DFT results

r2SCAN gives Ag₂TlBiCl₆ [R3] an elastic stiffness c44 of 4.87 GPa, a Poisson's ratio ν_H in the Hill approximation of 0.424, a longitudinal sound velocity v_l (polycrystalline) of 2.600 km s⁻¹, a v_t (polycrystal) of 0.944 km s⁻¹ and a θ_D from elastic constants of 104.7 K.
PET-MAD-S 1.6 (machine-learned potential) predicts that Li₄NBr [R3̄m] has an elastic stiffness c44 of 26.34 GPa, a Poisson's ratio ν_H in the Hill approximation of 0.196, a longitudinal sound velocity v_l (polycrystalline) of 5.622 km s⁻¹, a v_t (polycrystal) of 3.458 km s⁻¹ and a θ_D from elastic constants of 474.3 K.